Calculated properties

r²SCAN+rVV10 run on bare MgO(100) surface, C atom (in a molecule with no bond to the surface; bonded to 3 C and Ru; one of 2 alike) of intact adsorbed Ru(EtCp)2, coverage = 0.71/nm2 finished: smallest bond length d(C–C) = 1.43 Å, maximum C–C bond length = 1.50 Å, bond distance R(C–Ru) = 2.20 Å, height z (z = 0 at the top heavy atom of the adsorbate-free surface) = 4.3 Å
r²SCAN+rVV10 run on Ge(100)-(2×1) slab with one OH at the same end of every dimer in a row and one H at the opposite end, C atom (in C5H2F6O2; bonded to 2 C and O) of reacted hexafluoroacetylacetone (enol) (turned into C5H3F6O3 (with OH from the slab, on Ge)), coverage = 0.78/nm2 (remark: other products may be lower) finished: smallest bond length d(C–C) = 1.33 Å, maximum C–C bond length = 1.50 Å, bond distance R(C–O) = 1.35 Å, height z (z = 0 at the top heavy atom of the adsorbate-free surface) = 2.0 Å